Simulation summary

Formula	Space group	Theory	Result
YSc2In	Immm	r²SCAN	Y 4d PDOS per atom integrated over occupied states 2.2; occupied Y 4d band centre relative to EF -1.32 eV; Sc 3d PDOS per atom integrated over occupied states 1.8; occupied Sc 3d band centre relative to EF -0.92 eV; In 5s PDOS per atom integrated over occupied states 1.2; occupied In 5s band centre relative to EF -5.83 eV
CsTi5Te8	C2/m	r2SCAN+rVV10	Cs 5p PDOS per atom integrated over occupied states 6.0; occupied Cs 5p band centre relative to EF -9.50 eV; Ti 3d PDOS per atom integrated over occupied states 2.9; occupied Ti 3d band centre relative to EF -2.11 eV; Te 5s PDOS per atom integrated over occupied states 1.8; occupied Te 5s band centre relative to EF -11.60 eV
Li2PmErSe4	P2/m	r²SCAN	Pm 5d PDOS per atom integrated over occupied states 1.9; Er 5d PDOS per atom integrated over occupied states 1.8; Se 4p PDOS per atom integrated over occupied states 4.8; band center ε_4p − E_VBM of occupied Se states -1.84 eV
La2Ni4AuGe3	P-4m2	r²SCAN	Au 5d PDOS per atom integrated over occupied states 9.6; occupied Au 5d band centre relative to EF -5.11 eV; Ge 4s PDOS per atom integrated over occupied states 1.4; occupied Ge 4s band centre relative to EF -8.92 eV; Ge 4p PDOS per atom integrated over occupied states 3.1; occupied Ge 4p band centre relative to EF -3.12 eV
SrMnC	P4/nmm	r2SCAN+rVV10	Mn 3d PDOS per atom integrated over occupied states 5.8; occupied Mn 3d band centre relative to EF -2.93 eV; C 2p PDOS per atom integrated over occupied states 3.6; occupied C 2p band centre relative to EF -4.02 eV
PdCu2Zn3	P4/mmm	r²SCAN	Pd 4d PDOS per atom integrated over occupied states 9.6; occupied Pd 4d band centre relative to EF -3.32 eV; Cu 3d PDOS per atom integrated over occupied states 9.8; occupied Cu 3d band centre relative to EF -3.39 eV; Zn 3d PDOS per atom integrated over occupied states 10; occupied Zn 3d band centre relative to EF -7.64 eV
Ni3Si	I4/mmm	r²SCAN	Ni 3d PDOS per atom integrated over occupied states 8.9; occupied Ni 3d band centre relative to EF -2.24 eV; Si 3p PDOS per atom integrated over occupied states 3.1; occupied Si 3p band centre relative to EF -5.08 eV
Ba2ScPuS6	P21/c	r2SCAN+rVV10	S 3p PDOS per atom integrated over occupied states 4.8; band center ε_3p − E_VBM of occupied S states -1.67 eV
Ti6CN2	P42/mnm	r²SCAN	Ti 3d PDOS per atom integrated over occupied states 2.8; occupied Ti 3d band centre relative to EF -1.96 eV; C 2p PDOS per atom integrated over occupied states 3.4; occupied C 2p band centre relative to EF -3.55 eV; N 2p PDOS per atom integrated over occupied states 4.2; occupied N 2p band centre relative to EF -5.25 eV
MnAu2Br6	C2/c	r2SCAN+U+rVV10	Mn 3d PDOS per atom integrated over occupied states 5.2; occupied Mn 3d band centre relative to EF -4.00 eV; Au 5d PDOS per atom integrated over occupied states 9.5; occupied Au 5d band centre relative to EF -4.02 eV; Br 4p PDOS per atom integrated over occupied states 5.4; occupied Br 4p band centre relative to EF -2.67 eV
BaSrAuGeSi2	Fmmm	r²SCAN	Ba 5p PDOS per atom integrated over occupied states 6.0; occupied Ba 5p band centre relative to EF -13.78 eV; Au 5d PDOS per atom integrated over occupied states 9.7; occupied Au 5d band centre relative to EF -5.27 eV; Ge 4s PDOS per atom integrated over occupied states 1.5; occupied Ge 4s band centre relative to EF -8.81 eV
HoVO4	I41/amd	r²SCAN	Ho 5d PDOS per atom integrated over occupied states 1.1; band center ε_5d − E_VBM of occupied Ho states -2.63 eV; V 3d PDOS per atom integrated over occupied states 2.9; band center ε_3d − E_VBM of occupied V states -3.03 eV; O 2p PDOS per atom integrated over occupied states 4.8; band center ε_2p − E_VBM of occupied O states -1.96 eV
Ba2PtInO6	Fm-3m	r²SCAN	Ba 5p PDOS per atom integrated over occupied states 5.9; occupied Ba 5p band centre relative to EF -10.91 eV; Pt 5d PDOS per atom integrated over occupied states 7.3; occupied Pt 5d band centre relative to EF -4.44 eV; In 5s PDOS per atom integrated over occupied states 0.4; occupied In 5s band centre relative to EF -6.68 eV
CsCrSnS4	Pm	r2SCAN+rVV10	Sn 5p PDOS per atom integrated over occupied states 2.0; S 3p PDOS per atom integrated over occupied states 4.7; band center ε_3p − E_VBM of occupied S states -2.10 eV
AgInSiS4	I-4	r²SCAN	Ag 4d PDOS per atom integrated over occupied states 9.8; band center ε_4d − E_VBM of occupied Ag states -2.53 eV; In 5s PDOS per atom integrated over occupied states 1.0; band center ε_5s − E_VBM of occupied In states -6.41 eV; In 5p PDOS per atom integrated over occupied states 1.5; Si 3p PDOS per atom integrated over occupied states 2.2
Ra2EuWO6	Fm-3m	r²SCAN	O 2p PDOS per atom integrated over occupied states 4.9; occupied O 2p band centre relative to EF -4.86 eV
KCdCrCl6	P-31c	r2SCAN+U+rVV10	Cl 3p PDOS per atom integrated over occupied states 5.6; band center ε_3p − E_VBM of occupied Cl states -1.53 eV
AgZn2In	Cm	r²SCAN	In 5p PDOS per atom integrated over occupied states 3.0; occupied In 5p band centre relative to EF -3.44 eV
Sr2Pt3AgIn4	P-4m2	r²SCAN	Pt 5d PDOS per atom integrated over occupied states 9.2; occupied Pt 5d band centre relative to EF -3.04 eV; Ag 4d PDOS per atom integrated over occupied states 9.8; occupied Ag 4d band centre relative to EF -5.32 eV; In 5s PDOS per atom integrated over occupied states 1.3; occupied In 5s band centre relative to EF -5.76 eV
YCu2Si2	I4/mmm	r²SCAN	Y 4d PDOS per atom integrated over occupied states 2.3; occupied Y 4d band centre relative to EF -2.98 eV; Cu 3d PDOS per atom integrated over occupied states 9.7; occupied Cu 3d band centre relative to EF -3.91 eV; Si 3p PDOS per atom integrated over occupied states 3.3; occupied Si 3p band centre relative to EF -3.71 eV
K2Nd2PaSe6	C2/m	r2SCAN+rVV10	Se 4p PDOS per atom integrated over occupied states 4.7; band center ε_4p − E_VBM of occupied Se states -2.98 eV
Rb4CoO4	P42/nmc	r2SCAN+U	Rb 4p PDOS per atom integrated over occupied states 6.0; band center ε_4p − E_VBM of occupied Rb states -10.37 eV; Co 3d PDOS per atom integrated over occupied states 6.7; band center ε_3d − E_VBM of occupied Co states -4.67 eV; O 2p PDOS per atom integrated over occupied states 5.2; band center ε_2p − E_VBM of occupied O states -1.37 eV
NaAcTiO4	P4/nmm	r²SCAN	Ac 6d PDOS per atom integrated over occupied states 1.1; band center ε_6d − E_VBM of occupied Ac states -2.01 eV; Ac 5f PDOS per atom integrated over occupied states 0.4; band center ε_5f − E_VBM of occupied Ac states -1.56 eV; Ti 3d PDOS per atom integrated over occupied states 2.0; band center ε_3d − E_VBM of occupied Ti states -2.97 eV
Sc3MnPd12	P4/mmm	r²SCAN	Sc 3d PDOS per atom integrated over occupied states 1.7; occupied Sc 3d band centre relative to EF -2.63 eV; Mn 3d PDOS per atom integrated over occupied states 5.4; occupied Mn 3d band centre relative to EF -2.99 eV; Pd 4d PDOS per atom integrated over occupied states 9.4; occupied Pd 4d band centre relative to EF -2.73 eV
Ti3Mn5P4	Pm	r²SCAN	Ti 3d PDOS per atom integrated over occupied states 3.1; occupied Ti 3d band centre relative to EF -2.33 eV; Mn 3d PDOS per atom integrated over occupied states 5.9; occupied Mn 3d band centre relative to EF -2.44 eV; P 3p PDOS per atom integrated over occupied states 3.9; occupied P 3p band centre relative to EF -5.02 eV
Na3Co(CO3)(PO4)	P21	r2SCAN+U	O 2p PDOS per atom integrated over occupied states 5.0; band center ε_2p − E_VBM of occupied O states -3.40 eV
C9H8MnO8	P-1	r2SCAN+rVV10	Mn 3d PDOS per atom integrated over occupied states 5.2; band center ε_3d − E_VBM of occupied Mn states -1.59 eV; H 1s PDOS per atom integrated over occupied states 0.5; band center ε_1s − E_VBM of occupied H states -7.75 eV; C 2p PDOS per atom integrated over occupied states 2.4; band center ε_2p − E_VBM of occupied C states -6.03 eV
AuGeSi	Amm2	r²SCAN	Au 5d PDOS per atom integrated over occupied states 9.6; occupied Au 5d band centre relative to EF -5.32 eV; Ge 4s PDOS per atom integrated over occupied states 1.4; occupied Ge 4s band centre relative to EF -9.30 eV; Ge 4p PDOS per atom integrated over occupied states 2.9; occupied Ge 4p band centre relative to EF -3.76 eV
Na2NiBr4	Cmmm	r2SCAN+U+rVV10	Ni 3d PDOS per atom integrated over occupied states 8.3; band center ε_3d − E_VBM of occupied Ni states -3.23 eV; Br 4p PDOS per atom integrated over occupied states 5.6; band center ε_4p − E_VBM of occupied Br states -1.43 eV
C4H5EuN2O7S	P21/c	r2SCAN+rVV10	O 2p PDOS per atom integrated over occupied states 4.8; occupied O 2p band centre relative to EF -3.56 eV; N 2p PDOS per atom integrated over occupied states 3.6; occupied N 2p band centre relative to EF -5.14 eV; H 1s PDOS per atom integrated over occupied states 0.5; occupied H 1s band centre relative to EF -7.30 eV
Fe2SbBr8	C2/m	r2SCAN+U+rVV10	Fe 3d PDOS per atom integrated over occupied states 6.2; band center ε_3d − E_VBM of occupied Fe states -4.46 eV; Sb 5s PDOS per atom integrated over occupied states 1.9; band center ε_5s − E_VBM of occupied Sb states -8.36 eV; Sb 5p PDOS per atom integrated over occupied states 2.2; Br 4p PDOS per atom integrated over occupied states 5.4
Cu2NiPaO6	C2/c	r2SCAN+U	Cu 3d PDOS per atom integrated over occupied states 9.2; band center ε_3d − E_VBM of occupied Cu states -3.55 eV; Ni 3d PDOS per atom integrated over occupied states 8.1; band center ε_3d − E_VBM of occupied Ni states -3.37 eV; Pa 6d PDOS per atom integrated over occupied states 1.5; band center ε_6d − E_VBM of occupied Pa states -4.14 eV